DFT results

| compound | space group | system | theory | remark | result |
|---|---|---|---|---|---|
| Ba2TiSnO6 | #123 | biaxial ε∥ = +1%, (001) plane | GGA-PBEsol | - | E_strain 2.534 meV atom⁻¹; average in-plane normal stress (+ tensile, − compressive) 3.109 GPa |
| KNbSe2 | #194 | (0001) biaxial strain, ε∥ = -3%, ε⊥ = 0 | GGA-PBE | - | E_strain 20.75 meV atom⁻¹; average in-plane normal stress (+ tensile, − compressive) -4.901 GPa |
| Cs2SnBrClI4 | #107 | biaxial ε∥ = +1.5%, (001) plane | LDA | - | E_strain 1.594 meV atom⁻¹; average in-plane normal stress (+ tensile, − compressive) 0.442 GPa |
| Fe3Co3Zn2C2 | P4mm | +1% biaxial strain in the (001) plane | SevenNet-l3i5 (machine-learned potential) | - | E_strain 1.876 meV atom⁻¹; average in-plane normal stress (+ tensile, − compressive) 2.788 GPa |
| Li16Ta2N8O | #148 | biaxial ε∥ = +1.5%, (0001) plane | MACE-MPA-0 (machine-learned potential) | - | E_strain 2.215 meV atom⁻¹; average in-plane normal stress (+ tensile, − compressive) 2.322 GPa |
| Ga4Al4N7As | #6 | uniaxial strain ε = +1.6% along [100] | PET-OMat-S (machine-learned potential) | - | E_strain 2.390 meV atom⁻¹; axial stress under uniaxial loading (tensile positive) 3.858 GPa |
| wurtzite copper(I) iodide | - | uniaxial strain ε = +1% along [0001] | LDA | - | E_strain 0.578 meV atom⁻¹; axial stress under uniaxial loading (tensile positive) 0.713 GPa |
| Sn3GeSi2N8 | #6 | (001) biaxial strain, ε∥ = -3.6%, ε⊥ = 0 | PET-MAD-S 1.6 (machine-learned potential) | - | E_strain 30.22 meV atom⁻¹; average in-plane normal stress (+ tensile, − compressive) -10.95 GPa |
| MoS2 | - | sheet, +3% biaxial strain in its plane | REBO (force field) | - | E_strain 30.87 meV atom⁻¹; average in-plane stress (tensile positive) 5.374 N/m |
| ZnCdSe2 | #156 | (0001) biaxial strain, ε∥ = +3.6%, ε⊥ = 0 | Stillinger-Weber (force field) | - | E_strain 29.49 meV atom⁻¹; average in-plane normal stress (+ tensile, − compressive) 4.943 GPa |
| KLaSn2O6 | #123 | biaxial ε∥ = +1.5%, (001) plane | MACE-MPA-0 (machine-learned potential) | - | E_strain 5.294 meV atom⁻¹; average in-plane normal stress (+ tensile, − compressive) 3.991 GPa |
| HZO (HfZrO4) | #115 | biaxial ε∥ = +1.6%, (001) plane | SevenNet-0+D3(BJ) (machine-learned potential) | - | E_strain 9.524 meV atom⁻¹; average in-plane normal stress (+ tensile, − compressive) 8.420 GPa |
| Nb2W2S7Se | #6 | uniaxial strain ε = -3.6% along [100] | PBE+D3(BJ) | - | E_strain 14.37 meV atom⁻¹; axial stress under uniaxial loading (tensile positive) -7.189 GPa |
| Sr2PdO3 | #71 | (100) biaxial strain, ε∥ = +1.5%, ε⊥ = 0 | MACE-MPA-0 (machine-learned potential) | - | E_strain 5.801 meV atom⁻¹; average in-plane normal stress (+ tensile, − compressive) 3.808 GPa |
| MoTeO6 | #31 | biaxial ε∥ = -1%, (010) plane | rev-vdW-DF2 | - | E_strain 2.009 meV atom⁻¹; average in-plane normal stress (+ tensile, − compressive) -2.542 GPa |
| Hf3ZrN4 | #12 | uniaxial strain ε = -1.5% along [010] | PET-OMat-S (machine-learned potential) | - | E_strain 2.544 meV atom⁻¹; axial stress under uniaxial loading (tensile positive) -4.746 GPa |
| In3P2As | P3m1 | -2% biaxial strain in the (0001) plane | GFN1-xTB (tight binding) | - | E_strain 7.580 meV atom⁻¹; average in-plane normal stress (+ tensile, − compressive) -2.282 GPa |
| BaSrHf2O6 | P4/mmm | -0.75% biaxial strain in the (001) plane | GGA-PBEsol | doubtful | E_strain 2.247 meV atom⁻¹ |
| Janus SnSSe | P3m1 | -0.5% biaxial strain in the (0001) plane | PBEsol+D3(BJ) | - | E_strain 0.526 meV atom⁻¹; average in-plane normal stress (+ tensile, − compressive) -0.675 GPa |
| Li2CdZnP2 | #160 | uniaxial ε_[1-100] = -4.5%, ε⊥ = 0 | PET-OMat-S (machine-learned potential) | - | E_strain 13.81 meV atom⁻¹; axial stress under uniaxial loading (tensile positive) -5.798 GPa |
| Ni4AgCuSn2 | #123 | sheared by +0.75% between the [100] and [001] axes | PET-OMAD-S (machine-learned potential) | - | E_strain 0.224 meV atom⁻¹; shearing stress (τ) 0.700 GPa |
| Hf3ZrO8 | #38 | biaxial ε∥ = +0.75%, (001) plane | GGA-PBE | - | E_strain 1.984 meV atom⁻¹; average in-plane normal stress (+ tensile, − compressive) 4.086 GPa |
| iron trigallide (FeGa3) | #136 | biaxial ε∥ = +1.2%, (001) plane | r²SCAN | - | E_strain 2.800 meV atom⁻¹; average in-plane normal stress (+ tensile, − compressive) 2.397 GPa |
| InGaAl2Se6 | #146 | sheared by +3.38% between the [0001] and [1-100] axes | GGA-PBEsol | - | E_strain 1.966 meV atom⁻¹; shearing stress (τ) 0.851 GPa |
| Hf2GeSiO8 | #82 | biaxial ε∥ = +3%, (110) plane | MACE-MPA-0 (machine-learned potential) | - | E_strain 19.71 meV atom⁻¹; average in-plane normal stress (+ tensile, − compressive) 9.767 GPa |
| ScMnCo | #38 | biaxial ε∥ = +2%, (100) plane | MACE-MPA-0 (machine-learned potential) | - | E_strain 7.979 meV atom⁻¹; average in-plane normal stress (+ tensile, − compressive) 4.331 GPa |
| beta-GaAlO3 | - | biaxial ε∥ = +2.4%, (010) plane | MACE-MPA-0+D3(BJ) (machine-learned potential) | - | E_strain 12.78 meV atom⁻¹; average in-plane normal stress (+ tensile, − compressive) 8.104 GPa |
| CdHgZn2S4 | Cm | -3% biaxial strain in the (100) plane | PET-MAD-S 1.6 (machine-learned potential) | - | E_strain 13.44 meV atom⁻¹; average in-plane normal stress (+ tensile, − compressive) -3.306 GPa |
| CdZnTeSe | #160 | sheared by +2.4% between the [1-100] and [0001] axes | PBE+D3(BJ) | doubtful: it includes the strain energy of another functional's geometry | E_strain 0.748 meV atom⁻¹ |
| Cu2TlSe2 | #139 | uniaxial ε_[100] = +3%, ε⊥ = 0 | PET-OMat-S (machine-learned potential) | - | E_strain 3.863 meV atom⁻¹; axial stress under uniaxial loading (tensile positive) 1.871 GPa |
| cuprite cuprous oxide | - | uniaxial strain ε = +3% along [111] | GGA-PBE | - | E_strain 0.760 meV atom⁻¹; axial stress under uniaxial loading (tensile positive) 0.508 GPa |
| Ti2MoIrSi4 | Pm | -1.5% biaxial strain in the (001) plane | GGA-PBE | - | E_strain 4.433 meV atom⁻¹; average in-plane normal stress (+ tensile, − compressive) -3.356 GPa |